Calculated properties

Task: estimate the PBEsol ΔSCF on r2SCAN+rVV10 geometries result for a surface Mo atom (bonded to H and 10 Mo; level with the adsorbate-free surface's top heavy atom; one of 2 alike) beside reacted Mo(C6H6)2 (split into C12H11Mo (on Mo) and H (on Mo)) on pristine Mo(110) (coverage 0.89 per nm²) (remark: its lab check passed, but had no case like this; other products may be lower).
Answer: Mo 3d5/2 BE (vs. E_F, one-point calibration to experiment) 227.70 eV and Mo 3d5/2 CLS relative to the substrate component -0.19 eV